Computed values

r2SCAN gives interstitial Mo in 3C-SiC (F-43m) (remark: the spin is unsure; a lower state may be missing) a unpaired electrons (charge +4) of 0.0, a unpaired electrons (charge +3) of 1, a unpaired electrons (charge +1) of 1, a unpaired electrons (charge 0) of 0.0, a local moment on the Mo atom (charge +3, in its PAW sphere) of 0.61 μB and a local moment on the Mo atom (charge +1, in its PAW sphere) of 0.61 μB. harmonic transition-state theory on rev-vdW-DF2 gives SiH3SiHSiH3(ads) → SiH3SiH(ads) + SiH3(ads) on IrSi(011) with Si termination, axes b < a < c (remark: this method missed its lab check on barriers) a log10 of the backward rate constant in s⁻¹ (300 °C, per site at unit coverages) of 1.5. RPBE//rev-vdW-DF2 gives the reaction CHCCCH* → CHCCC* + H* on Mo(110) an activation barrier from the adsorbed reactant of 0.94 eV and an energy of the transition state relative to the gas-phase reactant of -3.62 eV. CCSD(T)//ωB97X-D3(BJ) predicts that the Mg–S bond in gas-phase MgS (remark: not checked against measurements) has a bond dissociation energy at 0 K of 2.09 eV. transition-state theory on rev-vdW-DF2//r²SCAN+rVV10 (no better than guessing on published processes) predicts that the initial uptake of (ethylcyclopentadienyl)(pyrrolyl)ruthenium with no inhibitor on clean Co(0001) vs. amorphous SiO2 with 4.1 OH/nm² (precursor gas at 10 Pa) (remark: this method missed its lab check on sticking probabilities; first steps on ideal surfaces, not a film's selectivity; one patch of a glass that a learned potential made; the slab has a lower form; this approach missed its lab check on selectivity; uptake on Co(0001) may be too high; uptake on SiO2 is rough) has a log10 of the uptake rate on Co(0001) over that on SiO2 (250 °C) of 5.6 and a log10 of the uptake rate on Co(0001) over that on SiO2 (350 °C) of 4.8. HISS predicts that S_O in baddeleyite (ZrO2) (3-coordinate O site, mean O–Zr bond length 2.09 Å, spin-only moments 0 μB (charge +6) and 1 μB (charge +5), charge +6 in a higher-lying local minimum) (remark: it has rearranged away from the named sites; one charge is never the lowest (negative U); an unsure charge correction; such values missed their lab check) has a relaxation energy (charge +6, from the geometry of charge +5) of 3.58 eV and a relaxation energy (charge +5, from the geometry of charge +6) of 2.42 eV. r²SCAN + a Boltzmann size-effect model predicts that hexagonal Au2InGa2 (P63/mmc) (J ⟂ [1-100] within the (11-20) surface plane, single crystal, Fuchs-Sondheimer-type diffuse surfaces with p = 0) (remark: not checked against measurements; its bulk resistivity comes from a calculation that missed its lab check) has a square-wire resistivity at 295 K (5 nm wide) of 77.2 μΩ cm, a square-wire resistivity at 295 K (10 nm wide) of 48.4 μΩ cm and a square-wire resistivity at 295 K (20 nm wide) of 33.9 μΩ cm. r²SCAN+rVV10 predicts that Sn(NMe2)4 adsorbed on bare cubic TaN(100), distorted (coverage 0.65 per nm², intact) (remark: the thin slab distorts; the surface is metastable, as it has a lower form; at best metastable, as a reacted form is lower in r2SCAN+rVV10) has a net Bader charge on the adsorbate of -0.20 e and a work function change on adsorption of -0.56 eV.